Computed values

PBEsol ΔSCF on r²SCAN+rVV10 geometries predicts that an N atom (in C5H15N2Si; bonded to 2 C and Si; accepting an H bond from O) of the adsorbed product of the step O-H* + SiMe2(NMe2)2 → O-SiMe(NMe2)2* + CH4 on α-cristobalite SiO2(101) with 4.9 single silanols per nm² (coverage 0.61 per nm²) (remark: not checked against measurements; the product may have lower forms) has a core-level N 1s binding-energy shift (relative to N bonded to 2 C and Si in gaseous SiMe2(NMe2)2) of 0.77 eV.